Calculated properties

r2SCAN with HSE06 band edges run on ZrO2 in P42/nmc, Si on O's site, with the pure elements as reservoirs (remark: an unsure finite-size correction; not checked against measurements) finished: ΔHf (EF = E_VBM + Eg/2) = 0.82 eV, thermodynamically stable charge state at EF = E_VBM + Eg/2 = 6 e
r2SCAN+rVV10//rev-vdW-DF2 run on atomic N adsorbate/Ru(0001) system (remark: the same calculation in rev-vdW-DF2 missed its lab check) finished: energy of formation from NH3(g) and H2(g) = -0.38 eV